First-principles data

Crystal  Symmetry  Case  Method  Result
2H-ScCuO2  P63/mmc  (11-20) surface, 4.8 Å film  DFT (PBEsol)  E_vac − E_VBM 4.16 eV
tungsten disulfide (WS2)  -  atomically thin sheet  r2SCAN meta-GGA  conduction band minimum below the vacuum level 4.03 eV